First-principles data

dissociative electron capture by gaseous InBr2 to give InBr⁻ and atomic bromine by B2GP-PLYP-D3(BJ)//ωB97X-D3(BJ) (remark: not checked against measurements) → thermochemical threshold at 0 K 0.89 eV
the gas-phase dissociative ionization e⁻ + TiCl(OMe)2 → TiCl(OMe)⁺ + OCH3 + 2 e⁻ by PBE0-D3(BJ)//ωB97X-D3(BJ) (remark: not checked against measurements) → thermochemical threshold at 0 K 11.56 eV
gas-phase dissociative ionization e⁻ + MnMe(CO)2 → MnMe(CO) + CO⁺ + 2 e⁻ by ωB97M-V//ωB97X-D3(BJ) (remark: not checked against measurements; a structure keeps a stray imaginary mode) → thermochemical threshold at 0 K 14.76 eV
the gas-phase dissociative electron attachment e⁻ + AlMe(OAc) → AlMe + OAc⁻ by ωB97M-V//ωB97X-D3(BJ) (remark: not checked against measurements) → thermochemical threshold at 0 K 0.87 eV
the gas-phase dissociative ionization e⁻ + CrF5 → CrF4 + F⁺ + 2 e⁻ by B2GP-PLYP-D3(BJ)//ωB97X-D3(BJ) (remark: not checked against measurements) → thermochemical threshold at 0 K 18.93 eV
gas-phase dissociative electron attachment e⁻ + BMe3(PH3) → BMe2(PH3) + CH3⁻ by B2GP-PLYP-D3(BJ)//ωB97X-D3(BJ) (remark: not checked against measurements) → thermochemical threshold at 0 K 3.53 eV
electron-induced heterolytic dissociation MoH(CO) → MoH⁻ + CO⁺ in the gas phase by r2SCAN-D4//ωB97X-D3(BJ) (remark: not checked against measurements; a ground state's spin is unsure) → thermochemical threshold at 0 K 14.51 eV
gas-phase ion-pair formation e⁻ + AlMe(O2CH) → Al(O2CH)⁺ + CH3⁻ + e⁻ by CCSD(T)//ωB97X-D3(BJ) (remark: not checked against measurements) → thermochemical threshold at 0 K 10.08 eV
the gas-phase dissociative ionization e⁻ + CHCl2Br → CHClBr⁺ + Cl + 2 e⁻ by ωB97M-V//ωB97X-D3(BJ) → thermochemical threshold at 0 K 11.31 eV
gas-phase ion-pair formation e⁻ + SiMe2(NEtMe) → SiMe2⁻ + NEtMe⁺ (rearranged) + e⁻ by PBE0-D3(BJ)//ωB97X-D3(BJ) (remark: not checked against measurements) → thermochemical threshold at 0 K 7.67 eV
dissociative electron capture by gaseous GeH3(NiPr2) to give GeH2(NiPr2)⁻ and atomic hydrogen by r2SCAN-D4//ωB97X-D3(BJ) (remark: not checked against measurements) → thermochemical threshold at 0 K 1.75 eV
gas-phase electron-impact dissociative ionization e + CH2Cl → CHCl⁺ + H + 2e by r2SCAN-D4//ωB97X-D3(BJ) (remark: not checked against measurements) → thermochemical threshold at 0 K 13.50 eV
gas-phase dissociative electron attachment e⁻ + HfCpCl3 → HfCpCl2 + Cl⁻ by r2SCAN-D4//ωB97X-D3(BJ) (remark: not checked against measurements) → thermochemical threshold at 0 K 1.47 eV
production of NH2⁻ plus MoO by dissociative attachment of a free electron to vapor-phase MoO(NH2) by r2SCAN-D4//ωB97X-D3(BJ) (remark: not checked against measurements) → thermochemical threshold at 0 K 3.36 eV
the gas-phase dissociative electron attachment e⁻ + ZrBr4 → ZrBr3⁻ + Br by B2GP-PLYP-D3(BJ)//ωB97X-D3(BJ) (remark: not checked against measurements; a ground state's spin is unsure) → thermochemical threshold at 0 K 2.92 eV
the gas-phase dissociative electron attachment e⁻ + RuCpCl(CO)2 → RuCpCl(CO)⁻ + CO by B2GP-PLYP-D3(BJ)//ωB97X-D3(BJ) (remark: not checked against measurements) → thermochemical threshold at 0 K -0.09 eV